DFT (r2SCAN) run on Ta4NiGe (space group I422) finished: EFG tensor eigenvalue V_zz for Ta = -14.6 ×10²¹ V/m², tantalum electric field gradient (EFG) asymmetry parameter = 0.34, size of the Ta NMR quadrupolar coupling C_Q = 1120 MHz, max. NQR freq. (Ta) = 237 MHz, EFG tensor eigenvalue V_zz for Ni = 3.69 ×10²¹ V/m², nickel electric field gradient (EFG) asymmetry parameter = 0.00
DFT (r2SCAN) run on Ca3Zn9Ga2 (space group Immm) finished: EFG tensor eigenvalue V_zz for Ga = -3.73 ×10²¹ V/m², gallium electric field gradient (EFG) asymmetry parameter = 0.44, size of the Ga NMR quadrupolar coupling C_Q = 15.4 MHz, max. NQR freq. (Ga) = 7.95 MHz
DFT (r2SCAN) run on Ti4V2In3C3 (space group C2/c) finished: EFG tensor eigenvalue V_zz for V = 3.71 ×10²¹ V/m², vanadium electric field gradient (EFG) asymmetry parameter = 0.19, size of the V NMR quadrupolar coupling C_Q = 4.66 MHz, max. NQR freq. (V) = 0.995 MHz
DFT (r2SCAN) run on HfFeP (space group Pnma) finished: EFG tensor eigenvalue V_zz for P = 2.60 ×10²¹ V/m², phosphorus electric field gradient (EFG) asymmetry parameter = 0.18
r2SCAN+U run on ZnFeGeO4 (space group P4122) finished: EFG tensor eigenvalue V_zz for Ge = 1.22 ×10²¹ V/m², germanium electric field gradient (EFG) asymmetry parameter = 0.94, size of the Ge NMR quadrupolar coupling C_Q = 5.79 MHz, max. NQR freq. (Ge) = 0.891 MHz
DFT (r2SCAN) run on Ba2Au5Si2 (space group P4/mmm) finished: EFG tensor eigenvalue V_zz for Si = 0.38 ×10²¹ V/m², silicon electric field gradient (EFG) asymmetry parameter = 0.00
DFT (r2SCAN) run on Ca4RhZn (space group C2/c) finished: EFG tensor eigenvalue V_zz for Rh = -10.5 ×10²¹ V/m², rhodium electric field gradient (EFG) asymmetry parameter = 0.03, EFG tensor eigenvalue V_zz for Zn = -0.68 ×10²¹ V/m², zinc electric field gradient (EFG) asymmetry parameter = 0.54, size of the Zn NMR quadrupolar coupling C_Q = 2.01 MHz, max. NQR freq. (Zn) = 0.573 MHz
r2SCAN+U run on NaFe(SO4)F·2H2O (space group P21/m) finished: EFG tensor eigenvalue V_zz for S = -1.81 ×10²¹ V/m², sulfur electric field gradient (EFG) asymmetry parameter = 0.61, size of the S NMR quadrupolar coupling C_Q = 3.04 MHz, max. NQR freq. (S) = 1.61 MHz, EFG tensor eigenvalue V_zz for F = 5.76 ×10²¹ V/m², fluorine electric field gradient (EFG) asymmetry parameter = 0.48
DFT (r2SCAN) run on AcH(CN2) (space group P21/m) finished: EFG tensor eigenvalue V_zz for Ac = 19.4 ×10²¹ V/m², actinium electric field gradient (EFG) asymmetry parameter = 0.03, EFG tensor eigenvalue V_zz for C = -4.14 ×10²¹ V/m², carbon electric field gradient (EFG) asymmetry parameter = 0.01, EFG tensor eigenvalue V_zz for H = -0.25 ×10²¹ V/m², hydrogen electric field gradient (EFG) asymmetry parameter = 0.60
DFT (r2SCAN) run on Nb12Au3Al (space group Pmmm) finished: EFG tensor eigenvalue V_zz for Al = -0.49 ×10²¹ V/m², aluminum electric field gradient (EFG) asymmetry parameter = 0.89, size of the Al NMR quadrupolar coupling C_Q = 1.75 MHz, max. NQR freq. (Al) = 0.470 MHz
r2SCAN+rVV10 run on Rb2Zn5Sb4 (space group Cmcm) finished: EFG tensor eigenvalue V_zz for Rb = 3.90 ×10²¹ V/m², rubidium electric field gradient (EFG) asymmetry parameter = 0.27, size of the Rb NMR quadrupolar coupling C_Q = 12.6 MHz, max. NQR freq. (Rb) = 6.38 MHz
DFT (r2SCAN) run on Eu2O2(CN2) (space group P-3m1) finished: EFG tensor eigenvalue V_zz for C = -4.04 ×10²¹ V/m², carbon electric field gradient (EFG) asymmetry parameter = 0.00, EFG tensor eigenvalue V_zz for O = -0.81 ×10²¹ V/m², oxygen electric field gradient (EFG) asymmetry parameter = 0.00, size of the O NMR quadrupolar coupling C_Q = 0.502 MHz, max. NQR freq. (O) = 0.151 MHz
DFT (r2SCAN) run on V15MoFe4 (space group P4/mmm) finished: EFG tensor eigenvalue V_zz for Mo = 5.65 ×10²¹ V/m², molybdenum electric field gradient (EFG) asymmetry parameter = 0.00, size of the Mo NMR quadrupolar coupling C_Q = 3.01 MHz, max. NQR freq. (Mo) = 0.902 MHz
r2SCAN+rVV10 run on CsRbGeOSeS (space group C2/m) finished: EFG tensor eigenvalue V_zz for Cs = 8.62 ×10²¹ V/m², cesium electric field gradient (EFG) asymmetry parameter = 0.64, size of the Cs NMR quadrupolar coupling C_Q = 0.715 MHz, max. NQR freq. (Cs) = 0.147 MHz, EFG tensor eigenvalue V_zz for Rb = 3.60 ×10²¹ V/m², rubidium electric field gradient (EFG) asymmetry parameter = 0.01
r2SCAN+rVV10 run on Fr4RuO4 (space group I4/m) finished: EFG tensor eigenvalue V_zz for O = -1.72 ×10²¹ V/m², oxygen electric field gradient (EFG) asymmetry parameter = 0.96, size of the O NMR quadrupolar coupling C_Q = 1.07 MHz, max. NQR freq. (O) = 0.284 MHz
r2SCAN+rVV10 run on CuSbTe2 (space group Pna21) finished: EFG tensor eigenvalue V_zz for Cu = 0.94 ×10²¹ V/m², copper electric field gradient (EFG) asymmetry parameter = 0.75, size of the Cu NMR quadrupolar coupling C_Q = 5.00 MHz, max. NQR freq. (Cu) = 2.72 MHz, EFG tensor eigenvalue V_zz for Sb = 11.1 ×10²¹ V/m², antimony electric field gradient (EFG) asymmetry parameter = 0.75